First-principles data

Crystal & System & Method & Remark & Result \\
\hline
amorphous InGaZnO4 of low density (5.53 g/cm³) & O atom (neighbours Ga at 1.84 Å (which has 3 O), Zn at 1.95 Å (4 O), In at 2.16 Å (6 O); 3.06 Å from the defect) at an O vacancy (charge 0; the missing O was bonded to 1 In, 2 Ga and 1 Zn; nearest metals Ga at 1.7 Å, Zn at 1.8 Å, In at 2.4 Å, Ga at 2.5 Å and Ga at 3.4 Å), 1 eV broadening, energy scale calibrated to ZnO's measured peak & r2SCAN with a full core hole & not checked against measurements; a learned potential made the glass & σ_peak (O K-edge absorption, 1st of 4 peaks) 0.68 Mb; peak absorption cross section at the oxygen K edge (2nd peak out of 4) 0.79 Mb; σ_abs at the 3rd of 4 O K-edge peaks 0.77 Mb; O K-edge XAS peak cross-section (peak 4 of 4) 0.57 Mb \\
amorphous indium gallium zinc oxide with an atomic ratio of In:Ga:Zn = 3:1:1 & O atom (neighbours Ga at 1.95 Å (which has 5 O), In at 2.12 Å (6 O), In at 2.18 Å (6 O), In at 2.18 Å (6 O)), defect-free, quenched sample 3, 1 eV broadening, energy scale calibrated to ZnO's measured peak & r2SCAN with half a core hole & not checked against measurements; a learned potential made the glass & σ_peak (O K-edge absorption, 1st of 2 peaks) 1.22 Mb; peak absorption cross section at the oxygen K edge (2nd peak out of 2) 1.13 Mb \\
amorphous In-Ga-Zn oxide (In:Ga:Zn = 1:3:6) & O atom (neighbours Ga at 1.83 Å (which has 3 O), Zn at 2.04 Å (4 O), Zn at 2.12 Å (4 O), Zn at 2.21 Å (3 O); 2.49 Å from the defect) at an O vacancy (charge 0; the missing O was bonded to 1 Ga and 3 Zn; nearest metals Zn at 1.4 Å, Zn at 1.6 Å, Zn at 2.0 Å, Ga at 2.5 Å and Zn at 2.9 Å), 1 eV broadening, energy scale calibrated to ZnO's measured peak & LAK with a full core hole on r2SCAN geometries & not checked against measurements; a learned potential made the glass & σ_peak (O K-edge absorption, 1st of 4 peaks) 1.05 Mb; peak absorption cross section at the oxygen K edge (2nd peak out of 4) 0.66 Mb; σ_abs at the 3rd of 4 O K-edge peaks 0.63 Mb; O K-edge XAS peak cross-section (peak 4 of 4) 0.44 Mb \\
amorphous indium gallium zinc oxide with an atomic ratio of In:Ga:Zn = 1:3:2 & O atom (neighbours Ga at 1.82 Å (which has 5 O), Zn at 1.91 Å (4 O), Zn at 2.07 Å (5 O)), defect-free, quenched sample 4, 1 eV broadening, energy scale calibrated to ZnO's measured peak & LAK with a full core hole on r2SCAN geometries & not checked against measurements; a learned potential made the glass & σ_peak (O K-edge absorption, 1st of 4 peaks) 1.05 Mb; peak absorption cross section at the oxygen K edge (2nd peak out of 4) 0.85 Mb; σ_abs at the 3rd of 4 O K-edge peaks 0.79 Mb; O K-edge XAS peak cross-section (peak 4 of 4) 0.38 Mb \\